r2SCAN + spin-orbit coupling gives hole transport in Nd2O2Te (I4/mmm) a 900 K Seebeck coefficient when doped to 1e+18 carriers per cubic centimeter of 762 μV/K, a 900 K Seebeck coefficient when doped to 1e+19 carriers per cubic centimeter of 564 μV/K, a 900 K Seebeck coefficient when doped to 1e+20 carriers per cubic centimeter of 366 μV/K and a 900 K Seebeck coefficient when doped to 1e+21 carriers per cubic centimeter of 171 μV/K.
r2SCAN + spin-orbit coupling gives hole transport in SrCaC2O6 (Pmc2_1) a 900 K Seebeck coefficient when doped to 1e+18 carriers per cubic centimeter of 827 μV/K, a 900 K Seebeck coefficient when doped to 1e+19 carriers per cubic centimeter of 629 μV/K, a 900 K Seebeck coefficient when doped to 1e+20 carriers per cubic centimeter of 430 μV/K and a 900 K Seebeck coefficient when doped to 1e+21 carriers per cubic centimeter of 231 μV/K.
r2SCAN + spin-orbit coupling gives electrons in K2Pb2O3 (I213) a 900 K Seebeck coefficient when doped to 1e+18 carriers per cubic centimeter of -580 μV/K, a 900 K Seebeck coefficient when doped to 1e+19 carriers per cubic centimeter of -383 μV/K, a 900 K Seebeck coefficient when doped to 1e+20 carriers per cubic centimeter of -201 μV/K and a 900 K Seebeck coefficient when doped to 1e+21 carriers per cubic centimeter of -76 μV/K.
HSE06 + spin-orbit coupling predicts that CB electrons in Pd2BaSe4 (P2_1/m) has a 900 K Seebeck coefficient when doped to 1e+18 carriers per cubic centimeter of -570 μV/K, a 900 K Seebeck coefficient when doped to 1e+19 carriers per cubic centimeter of -386 μV/K, a 900 K Seebeck coefficient when doped to 1e+20 carriers per cubic centimeter of -196 μV/K and a 900 K Seebeck coefficient when doped to 1e+21 carriers per cubic centimeter of -51 μV/K.
HSE06 + spin-orbit coupling predicts that CB electrons in Ba3GeS5 (Pnma) has a 900 K Seebeck coefficient when doped to 1e+18 carriers per cubic centimeter of -678 μV/K, a 900 K Seebeck coefficient when doped to 1e+19 carriers per cubic centimeter of -480 μV/K, a 900 K Seebeck coefficient when doped to 1e+20 carriers per cubic centimeter of -283 μV/K and a 900 K Seebeck coefficient when doped to 1e+21 carriers per cubic centimeter of -101 μV/K.
HSE06 + spin-orbit coupling predicts that CB electrons in Au2BaSe2 (I4_1/amd) has a 900 K Seebeck coefficient when doped to 1e+18 carriers per cubic centimeter of -593 μV/K, a 900 K Seebeck coefficient when doped to 1e+19 carriers per cubic centimeter of -395 μV/K, a 900 K Seebeck coefficient when doped to 1e+20 carriers per cubic centimeter of -206 μV/K and a 900 K Seebeck coefficient when doped to 1e+21 carriers per cubic centimeter of -71 μV/K.
r2SCAN + spin-orbit coupling gives hole transport in RhSbSe (P2_13) (remark: The undoped crystal's own electrons and holes change the coefficient by 10 μV/K or more up to 10¹⁹ per cm³ at 900 K, and the second set's often at heavier doping and lower temperature too. Those values hang on the gap, and on giving electrons and holes the same relaxation time. r2SCAN usually makes a gap too narrow. HSE06 gives these bands a gap of 1.13 eV) a 900 K Seebeck coefficient when doped to 1e+18 carriers per cubic centimeter of 303 μV/K, a 900 K Seebeck coefficient when doped to 1e+19 carriers per cubic centimeter of 478 μV/K, a 900 K Seebeck coefficient when doped to 1e+20 carriers per cubic centimeter of 324 μV/K and a 900 K Seebeck coefficient when doped to 1e+21 carriers per cubic centimeter of 144 μV/K.
r2SCAN + spin-orbit coupling gives CB electrons in HfZnN2 (P3m1) a 900 K Seebeck coefficient when doped to 1e+18 carriers per cubic centimeter of -831 μV/K, a 900 K Seebeck coefficient when doped to 1e+19 carriers per cubic centimeter of -632 μV/K, a 900 K Seebeck coefficient when doped to 1e+20 carriers per cubic centimeter of -434 μV/K and a 900 K Seebeck coefficient when doped to 1e+21 carriers per cubic centimeter of -236 μV/K.
HSE06 + spin-orbit coupling gives CB electrons in VMgAgO4 (Pnma) a 900 K Seebeck coefficient when doped to 1e+18 carriers per cubic centimeter of -786 μV/K, a 900 K Seebeck coefficient when doped to 1e+19 carriers per cubic centimeter of -588 μV/K, a 900 K Seebeck coefficient when doped to 1e+20 carriers per cubic centimeter of -392 μV/K and a 900 K Seebeck coefficient when doped to 1e+21 carriers per cubic centimeter of -212 μV/K.
r2SCAN + spin-orbit coupling gives CB electrons in LiTcO4·3H2O (P6_3mc) (remark: The electrons are so heavy that they may hop rather than move in bands, which the calculation assumes) a 900 K Seebeck coefficient when doped to 1e+18 carriers per cubic centimeter of -904 μV/K, a 900 K Seebeck coefficient when doped to 1e+19 carriers per cubic centimeter of -705 μV/K, a 900 K Seebeck coefficient when doped to 1e+20 carriers per cubic centimeter of -506 μV/K and a 900 K Seebeck coefficient when doped to 1e+21 carriers per cubic centimeter of -306 μV/K.
r2SCAN + spin-orbit coupling gives CB electrons in ZnC8O4F4·4H2O (P-1) (remark: The electrons are so heavy that they may hop rather than move in bands, which the calculation assumes) a 900 K Seebeck coefficient when doped to 1e+18 carriers per cubic centimeter of -747 μV/K, a 900 K Seebeck coefficient when doped to 1e+19 carriers per cubic centimeter of -549 μV/K, a 900 K Seebeck coefficient when doped to 1e+20 carriers per cubic centimeter of -349 μV/K and a 900 K Seebeck coefficient when doped to 1e+21 carriers per cubic centimeter of -142 μV/K.
r2SCAN + spin-orbit coupling gives hole transport in TiRb2F6 (P6_3mc) (remark: The holes are so heavy that they may hop rather than move in bands, which the calculation assumes) a 900 K Seebeck coefficient when doped to 1e+18 carriers per cubic centimeter of 935 μV/K, a 900 K Seebeck coefficient when doped to 1e+19 carriers per cubic centimeter of 736 μV/K, a 900 K Seebeck coefficient when doped to 1e+20 carriers per cubic centimeter of 538 μV/K and a 900 K Seebeck coefficient when doped to 1e+21 carriers per cubic centimeter of 339 μV/K.